Relaxed structures from a DFT study of these cases:
- interstitial N in Zr4Al3 (P6/mmm)
- the rearranged defect that began as N on Zr's site in Zr4Al3 (P6/mmm)
- interstitial N next to a vacancy of Zr in Zr4Al3 (P6/mmm)
- interstitial N next to a vacancy of Al in Zr4Al3 (P6/mmm)

They can include metastable forms and reference structures, such as a clean host or a free molecule. Learned potentials proposed many of the starting structures, and made any amorphous part.

A periodic cell (Al81NZr107), relaxed in r2SCAN:
189
Lattice="0 0 16.1512 16.3255 0 0 -8.1627 14.1383 0" pbc="T T T"
Al 8.177 0.001 0.002
Al 9.551 2.356 0.002
Al 12.304 2.373 -0.001
Al 10.878 4.711 0.001
Al 1.345 7.041 -0.001
Al -4.082 7.071 0.008
Al -1.352 7.069 0.008
Al 6.796 7.064 0.006
Al 9.518 7.065 0.006
Al -2.714 9.423 0.003
Al 2.722 9.42 0.008
Al 8.158 9.42 0.005
Al -1.351 11.778 0.001
Al 1.371 11.783 0.006
Al 4.096 11.8 0.008
Zr 2.723 4.714 1.341
Zr 8.174 14.087 1.328
Zr 10.908 0.01 1.402
Zr -2.731 4.736 1.385
Zr 8.158 4.709 1.403
Zr -5.441 9.424 1.402
Zr 0.005 9.412 1.407
Zr 5.438 9.418 1.408
Zr -2.71 14.135 1.388
Zr 2.775 1.538 2.573
Al -0.094 3.188 2.635
Zr 8.166 1.572 2.691
Zr 13.605 1.575 2.707
Zr 5.426 3.136 2.683
Zr 10.909 3.139 2.685
Zr -0.01 6.251 2.688
Zr 5.421 6.264 2.69
Zr 10.897 6.274 2.69
Zr -2.711 7.836 2.692
Zr 2.701 7.825 2.693
Zr 8.153 7.858 2.692
Zr -2.72 10.995 2.692
Zr 2.73 10.991 2.693
Zr 8.169 11.024 2.688
Zr -5.452 12.586 2.683
Zr 0.003 12.568 2.69
Zr 5.462 12.609 2.684
N 1.285 2.429 3.745
Zr 0.097 0.323 3.924
Zr 2.505 4.471 3.944
Zr 5.433 0.008 3.977
Zr 10.914 0.01 3.977
Zr -2.692 4.695 3.973
Zr 8.145 4.712 3.981
Zr -5.451 9.442 3.98
Zr 0.007 9.405 3.98
Zr 5.441 9.424 3.983
Al 13.623 0.018 5.376
Al 4.122 2.338 5.44
Al 6.808 2.356 5.387
Al 9.525 2.36 5.378
Al 12.238 2.364 5.392
Al 5.417 4.704 5.372
Al 10.882 4.717 5.375
Al 1.353 7.048 5.374
Al 4.062 7.046 5.366
Al -1.371 7.074 5.39
Al 6.789 7.065 5.375
Al 9.517 7.073 5.373
Al 12.239 7.07 5.376
Al -2.723 9.425 5.381
Al 2.721 9.415 5.377
Al 8.16 9.44 5.375
Al -6.808 11.81 5.369
Al -4.08 11.78 5.387
Al -1.354 11.779 5.375
Al 1.367 11.78 5.374
Al 4.093 11.788 5.375
Al 6.814 11.81 5.364
Al -5.41 14.117 5.438
Al 0.008 14.136 5.376
Al 14.896 2.381 5.526
Al -0.059 4.761 5.512
Al 1.345 2.366 5.636
Zr 10.885 0 6.785
Zr 16.316 0.005 6.762
Zr 2.716 4.724 6.762
Zr 8.162 4.718 6.783
Zr 13.573 4.731 6.802
Zr 0 9.428 6.785
Zr 5.442 9.426 6.783
Zr 10.88 9.425 6.783
Zr -2.697 14.125 6.796
Zr 2.744 1.559 8.079
Zr 8.169 1.569 8.078
Zr 13.578 1.569 8.108
Zr 5.456 3.145 8.081
Zr 10.874 3.146 8.083
Zr -0.034 3.163 8.097
Zr -0.013 6.31 8.104
Zr 5.437 6.282 8.066
Zr 10.875 6.289 8.076
Zr -2.73 7.863 8.083
Zr 2.72 7.854 8.069
Zr 8.157 7.858 8.069
Zr -2.716 10.994 8.077
Zr 2.723 10.997 8.069
Zr 8.161 11.003 8.065
Zr -5.438 12.557 8.08
Zr 0.008 12.565 8.073
Zr 5.444 12.571 8.069
Zr 16.323 0.001 9.367
Zr 2.718 4.714 9.363
Zr 8.16 4.715 9.364
Zr 13.594 4.718 9.386
Zr 0.001 9.43 9.366
Zr 5.44 9.427 9.36
Zr 10.88 9.427 9.362
Zr -2.717 14.137 9.37
Zr 2.718 14.136 9.368
Al 8.168 -0.001 10.77
Al 13.604 -0.001 10.771
Al 1.358 2.356 10.758
Al 4.083 2.357 10.761
Al 6.806 2.357 10.769
Al 9.524 2.357 10.775
Al 12.24 2.359 10.777
Al 14.959 2.357 10.779
Al -0.005 4.717 10.771
Al 5.441 4.714 10.764
Al 10.879 4.716 10.773
Al -1.366 7.075 10.775
Al 1.361 7.073 10.77
Al 4.08 7.069 10.765
Al 6.799 7.07 10.764
Al 9.519 7.071 10.767
Al 12.239 7.073 10.773
Al -2.721 9.427 10.771
Al 2.722 9.427 10.767
Al 8.16 9.425 10.762
Al -4.079 11.778 10.767
Al -1.356 11.781 10.769
Al 1.364 11.783 10.769
Al 4.083 11.782 10.769
Al 6.802 11.781 10.766
Al 9.522 11.78 10.764
Al -5.442 14.134 10.759
Zr 10.896 0.005 12.178
Zr 2.714 4.709 12.163
Zr 8.161 4.713 12.171
Zr 13.599 4.717 12.183
Zr 0.003 9.428 12.174
Zr 5.44 9.424 12.169
Zr 10.882 9.424 12.17
Zr -2.715 14.136 12.164
Zr 8.163 14.132 12.166
Zr 2.717 1.562 13.434
Zr 0.007 3.151 13.44
Zr -5.44 12.559 13.448
Zr 8.168 1.57 13.462
Zr 13.595 1.566 13.46
Zr 5.446 3.141 13.451
Zr 10.894 3.142 13.469
Zr -0.007 6.285 13.45
Zr 5.442 6.285 13.456
Zr 10.884 6.283 13.463
Zr -2.723 7.851 13.463
Zr 2.723 7.856 13.459
Zr 8.16 7.851 13.459
Zr -2.714 10.994 13.46
Zr 2.724 10.995 13.464
Zr 8.161 10.989 13.456
Zr 0.006 12.567 13.464
Zr 5.445 12.572 13.464
Zr 2.699 4.698 14.734
Zr -2.709 14.135 14.74
Zr 8.197 14.074 14.726
Zr 10.902 0.006 14.761
Zr 8.157 4.711 14.754
Zr -2.748 4.764 14.754
Zr 0.008 9.422 14.757
Zr 5.437 9.416 14.757
Zr 10.884 9.42 14.752
Al 13.647 0.04 16.143
Al 1.303 2.326 16.087
Al 4.067 2.356 16.103
Al 6.808 2.355 16.148
Al -0.036 4.674 16.115
Al 5.438 4.706 16.139
Al 4.072 7.06 16.148
Al -6.794 11.769 16.144
Al -4.073 11.776 16.148
Al 6.797 11.768 16.145
Al -5.427 14.123 16.104

A periodic cell (Al80NZr108), relaxed in r2SCAN:
189
Lattice="0 0 16.1512 16.3255 0 0 -8.1627 14.1383 0" pbc="T T T"
Al 9.547 2.353 -0.001
Al 12.299 2.367 0.003
Al -0.036 4.671 0.003
Al 10.873 4.711 0.003
Al 1.352 7.046 -0.001
Al -4.084 7.073 0.003
Al -1.354 7.077 0.003
Al 9.519 7.065 -0.001
Al -2.716 9.427 -0.001
Zr -8.119 14.063 1.285
Zr 5.447 0.001 1.399
Zr 2.732 4.706 1.393
Zr 8.161 4.712 1.399
Zr -2.754 4.77 1.413
Zr -5.445 9.431 1.399
Zr 0.002 9.427 1.399
Zr 5.438 9.421 1.399
Zr 2.722 14.125 1.393
N -0.79 1.368 2.508
Zr 2.808 1.575 2.682
Zr 8.169 1.572 2.689
Zr 13.545 1.558 2.722
Zr 5.445 3.143 2.688
Zr 0.04 3.187 2.722
Zr 10.86 3.156 2.687
Zr -0.001 6.311 2.687
Zr 5.445 6.292 2.689
Zr 10.884 6.284 2.693
Zr 2.717 7.85 2.689
Zr -2.721 7.854 2.693
Zr 8.16 7.862 2.69
Zr -2.726 11.003 2.69
Zr 2.719 10.994 2.688
Zr 8.146 11.024 2.683
Zr 5.395 12.494 2.682
Zr -5.457 12.596 2.683
Zr -0.008 12.569 2.689
Zr 5.438 0.005 3.979
Zr -2.721 4.713 3.986
Zr 2.738 4.719 3.981
Zr 8.166 4.715 3.981
Zr -5.445 9.431 3.98
Zr -0.004 9.424 3.981
Zr 5.44 9.431 3.979
Zr -8.151 14.118 3.998
Zr 2.707 14.127 3.981
Al 2.721 0.003 5.394
Al 8.158 0.001 5.385
Al 13.609 0.001 5.397
Al 1.357 2.353 5.397
Al 4.086 2.359 5.389
Al 6.803 2.359 5.384
Al 9.519 2.359 5.386
Al 12.237 2.363 5.395
Al -0.002 4.722 5.395
Al 5.445 4.716 5.384
Al 10.882 4.717 5.385
Al -4.083 7.072 5.384
Al -1.363 7.073 5.385
Al 1.36 7.074 5.386
Al 4.083 7.074 5.385
Al 6.803 7.072 5.382
Al 9.523 7.073 5.385
Al -2.724 9.428 5.385
Al 2.718 9.426 5.384
Al 8.162 9.428 5.385
Al -6.8 11.778 5.386
Al -4.083 11.784 5.385
Al -1.363 11.782 5.382
Al 1.356 11.781 5.384
Al 4.077 11.779 5.389
Al 6.799 11.783 5.394
Al -1.373 2.378 5.513
Zr -0.007 0.012 6.813
Zr 5.438 0.001 6.784
Zr 10.884 0.004 6.783
Zr -2.726 4.722 6.798
Zr 2.717 4.714 6.783
Zr 8.162 4.716 6.788
Zr -5.443 9.428 6.784
Zr -0.002 9.427 6.788
Zr 5.443 9.429 6.784
Zr 2.723 1.572 8.081
Zr 8.162 1.571 8.076
Zr 13.596 1.575 8.102
Zr 5.442 3.143 8.074
Zr 10.881 3.143 8.083
Zr 0.001 3.152 8.102
Zr 0 6.287 8.083
Zr 5.441 6.284 8.074
Zr 10.883 6.284 8.078
Zr -2.721 7.855 8.078
Zr 2.721 7.855 8.076
Zr 8.162 7.853 8.076
Zr -2.719 10.997 8.076
Zr 2.72 10.997 8.074
Zr 8.16 10.995 8.077
Zr -5.439 12.569 8.077
Zr 0 12.568 8.074
Zr 5.44 12.566 8.081
Zr 0 -0.001 9.38
Zr 5.444 0 9.363
Zr -2.722 4.714 9.381
Zr 2.724 4.715 9.366
Zr 8.164 4.713 9.366
Zr -5.44 9.423 9.363
Zr -0.001 9.424 9.366
Zr 5.441 9.423 9.363
Zr 2.717 14.137 9.366
Al 8.165 -0.001 10.767
Al -1.361 2.358 10.784
Al 1.363 2.357 10.767
Al 4.085 2.356 10.766
Al 6.805 2.356 10.766
Al 9.525 2.356 10.771
Al 12.244 2.357 10.775
Al 0 4.713 10.775
Al 5.443 4.712 10.766
Al 10.885 4.712 10.773
Al -4.08 7.068 10.773
Al -1.36 7.068 10.773
Al 1.36 7.068 10.771
Al 4.081 7.067 10.767
Al 6.803 7.066 10.766
Al 9.524 7.067 10.767
Al -2.72 9.423 10.767
Al 2.72 9.423 10.766
Al 8.164 9.421 10.763
Al -6.798 11.775 10.763
Al -4.078 11.778 10.763
Al -1.358 11.78 10.766
Al 1.361 11.78 10.766
Al 4.08 11.779 10.766
Al 6.802 11.774 10.764
Al -5.435 14.135 10.764
Al 5.439 14.136 10.767
Zr 10.893 0.002 12.171
Zr -2.721 4.712 12.19
Zr 2.715 4.706 12.171
Zr 8.163 4.71 12.169
Zr -5.439 9.421 12.167
Zr 0.002 9.424 12.169
Zr 5.441 9.419 12.165
Zr -8.16 14.133 12.153
Zr -2.715 14.136 12.165
Zr 2.726 1.57 13.448
Zr 8.163 10.986 13.447
Zr -5.433 12.562 13.447
Zr 5.44 12.563 13.448
Zr 8.165 1.569 13.46
Zr 13.594 1.558 13.454
Zr 0.017 3.144 13.454
Zr 5.448 3.141 13.456
Zr 10.895 3.138 13.469
Zr -0.003 6.272 13.469
Zr 5.443 6.281 13.457
Zr 10.888 6.279 13.463
Zr -2.719 7.848 13.463
Zr 8.163 7.847 13.455
Zr 2.721 7.851 13.46
Zr -2.714 10.993 13.455
Zr 2.718 10.991 13.456
Zr 0.001 12.565 13.457
Zr 8.16 4.709 14.749
Zr -5.436 9.416 14.747
Zr 0.004 9.426 14.749
Zr 5.439 9.417 14.744
Zr -8.133 14.087 14.685
Zr -2.712 14.136 14.744
Zr 10.888 -0.001 14.751
Zr 2.719 4.708 14.751
Zr -2.744 4.753 14.771
Al 8.167 0.001 16.148
Al 13.625 0.008 16.1
Al 1.344 2.343 16.1
Al 4.074 2.356 16.134
Al 6.808 2.355 16.147
Al 5.441 4.71 16.146
Al 4.078 7.066 16.148
Al 6.801 7.065 16.149
Al 2.719 9.42 16.147
Al 8.158 9.416 16.143
Al -6.786 11.753 16.127
Al -4.071 11.781 16.143
Al -1.356 11.781 16.149
Al 1.363 11.781 16.146
Al 4.085 11.789 16.134
Al 6.791 11.757 16.123
Al -5.414 14.136 16.123
